Computed values

According to transition-state theory on r2SCAN+rVV10, the etch step NF3(g) → 3 F (each on 1 Ga) + N (on 1 N), which frees N2, with the surface's Ga-N formed, and Ga-N and Ga-N parted (NF3 breaking its N-F bond) on bare GaN(10-10) (0.99 nm² cell) (remark: not checked against measurements) has a log10(r/s⁻¹) for barrier crossing per vacant site from the gas at 1 Torr and 600 °C of 4.2 and a log10 of the rate constant in s⁻¹ for reaction from the adsorbed state at 25 °C of 11.9.

According to optB88-vdW//rev-vdW-DF2, Ru(C6H6)(chd)* → Ru(cyclo[CCHCHCHCHCH])(chd)* + H* on Ru(0001) with 1.3 C6H6/nm² preadsorbed (1.59 nm² cell, chd: 1,3-cyclohexadiene) (remark: the same calculation in rev-vdW-DF2 missed its lab check on clean surfaces' barriers; an adsorbate's ring lies on the surface, and has nearly left its metal; the barrier may be too high, as the path starts above the reactants' lowest state) has an activation barrier for the back reaction starting from separately adsorbed products of 2.90 eV.

According to optB88-vdW//rev-vdW-DF2, the reaction Mo(C6H6)2* → Mo(C6H6)* + C6H6* on Si-terminated tetragonal MoSi2(112) precovered with 6.1 Cl per nm² (1.65 nm² cell) (remark: the same calculation in rev-vdW-DF2 missed its lab check on clean surfaces' barriers; the surface itself rearranges; includes a transfer of charge that depends on the cell, and is probably overstated; the barrier may be too high, as the path starts above the reactants' lowest state; the layer rearranges into a higher form than its reference, and a lower one may exist; the search may have missed a lower arrangement of the layer; may include a further rebuilding of the surface; only an estimate, as no saddle converged) has an E_TS − E_IS, with the adsorbed reactant as initial state of 2.55 eV.

According to r2SCAN, a Ga atom (bonded to 5 O; 3.44 Å from the defect) at an O vacancy (charge 0; the missing O was bonded to 1 In, 1 Ga and 1 Zn; nearest metals In at 2.3 Å, Zn at 2.3 Å, Ga at 2.6 Å, Ga at 2.6 Å and Zn at 3.2 Å) in a-In–Ga–Zn–O with cation ratio In:Ga:Zn = 1:4:1 (remark: such values missed their lab check; a learned potential made the glass; it may ionize in a larger cell; includes a lasting rearrangement of the glass) has a ⁷¹Ga C_Q of -17.4 MHz and an electric-field-gradient (EFG) asymmetry η of 0.80.

According to DD-PBE0, H_i defect in amorphous In-Hf oxide, cation ratio In:Hf = 5:1 (remark: a learned potential made the glass; leaves out levels buried in the valence band) has a standard deviation among sites of the filled Kohn-Sham level of hydrogen, charge state -1 of 0.17 eV.

According to HSE06 (partly with r2SCAN force constants) + T-matrix and Boltzmann transport, a chlorine substitutional on arsenic in c-BAs (+2 charge state, 1 × 10²⁰ defects per cm³, at 300 K within the relaxation time approximation, excluding scattering by free carriers) (remark: the same calculation in r2SCAN missed its lab check on dopants that give free carriers; from a small supercell, whose images affect the defect strongly; rough, as an atom is too loosely held to be harmonic) has a frequency below which phonons carry 50% of the heat of 4.5 THz and a phonon mean free path ℓ at which the normalised accumulated κ is 50% of 68 nm.

According to PBEsol on r2SCAN geometries, Zn impurity in CoSi2 (No. 225) (element-rich limits at μ_i = μ_i(pure element) or where a vacancy formation energy reaches zero, other compounds neglected) (remark: the same calculation in r2SCAN missed its lab check; this route is in doubt) has an equilibrium activation energy Q for diffusion via Si vacancies in the Co-rich limit, measured from its lowest-energy site of 3.01 eV and an activation energy for Si-vacancy-mediated diffusion at equilibrium under Si-rich conditions, referenced to the most stable site of 4.80 eV.

At the r2SCAN+rVV10//rev-vdW-DF2 level, CH3CCHCCH3* → CH3CCHCCH2* + H* on the Al-terminated NiAl(100) surface (remark: not checked against measurements) shows an energy change of the surface reaction, each species adsorbed on its own of 0.18 eV.

According to PBEsol, the band of the antisymmetric Si-O stretch of O bonded to two Si (one mode per cell) at the reacting site before the step O-SiMe3* + SiH2Cl2 → O-SiH2Cl* + SiMe3Cl (earlier: SiMe3(NMe2) binds at O-H and loses NMe2 as HNMe2) on α-cristobalite SiO2(101) with 4.9 single silanols per nm² (1.6 nm² cell) has an avg. bond length (stretching bonds) of 1.637 Å.

At the RPBE//rev-vdW-DF2 level, CHOH* on Mo(110) at an acac precoverage of 2.3 nm⁻² (1.75 nm² cell, acac: acetylacetonate) (remark: the same calculation in rev-vdW-DF2 missed its lab check on clean surfaces; the layer has a lower arrangement that the search missed) shows a formation energy referenced to gas-phase CH4, H2O and H2 of 2.03 eV.

At the r2SCAN+rVV10 level, HfO2 (polar orthorhombic Pca2₁) doped with Y on 6.25% of the cation sublattice and charge-balanced by vacancies on 1.56% of O sites ((111)-oriented film at 0% epitaxial strain, biaxial, one Hf30Y2O63 special quasirandom structure, uniform switching in which polar layers become spacers and vice versa) (remark: this method missed its lab check; real films switch at far lower fields) shows a forward intrinsic coercive field (maximum-slope estimate from the switching path) of 15.0 MV/cm and an intrinsic coercive field from the maximum slope of the switching path, backward of 12.1 MV/cm.

According to RPBE//rev-vdW-DF2, WOF4* dissociation to WOF3* + F* over F-precovered (14.5 nm⁻²), Si-terminated tetragonal WSi2(112) (1.24 nm² surface supercell) (remark: the layer has a lower arrangement that the search missed; the surface itself rearranges; the layer rearranges into a higher form than its reference, and a lower one may exist; may include a further rebuilding of the surface; it binds differently on the clean surface; the clean surface's value is doubtful) has a transition-state destabilisation relative to the clean surface, both energies referenced to the gas (positive = less stable) of 2.44 eV.

According to r2SCAN+rVV10, bare Nb(110) following iodine adsorption, 1.1 × 10¹⁴ cm⁻² I added (surface unit cell of 0.92 nm²) (remark: from a provisional projection) has a ⟨ICOHP⟩ of intact Nb–Nb back bonds, before modification, surface Nb sites taking up 1 added I of -2.13 eV and a mean ICOHP per intact Nb–Nb back bond in the modified surface, surface Nb carrying 1 added I of -2.01 eV.

At the ωB97M-V//ωB97X-D3(BJ) level, gaseous Mg(NHMe)(NEtMe) (name: (ethylmethylamido)(methylamido)magnesium) (remark: not checked against measurements) shows an IP_vert of 7.38 eV, an ionization energy (adiabatic) of 7.10 eV, an adiabatic electron affinity (AEA) of 0.16 eV and a vertical electron detachment energy of the anion of 0.77 eV.

At the r2SCAN on r2SCAN+rVV10 geometries level, the reaction As-As + HCl → As-Cl + H-As of one molecule with one As-As bond in As2Se3 with an amorphous structure (one 2.55 Å target bond screened for a low TS, attacked As coordinated by 2 Se and 1 As, leaving As coordinated by 1 Se and 2 As at 85° and 101° to the bond) (remark: not checked against measurements; a learned potential made the glass) shows an E(pre-reaction complex) − E(empty glass) − E(free molecule) of -0.17 eV.

At the RPBE level, Rh(111)-supported Ag4 cluster (without surface reaction) (remark: the same calculation in r2SCAN+rVV10 missed its lab check) shows a flat-lying to heaped or upright conversion energy of 0.51 eV.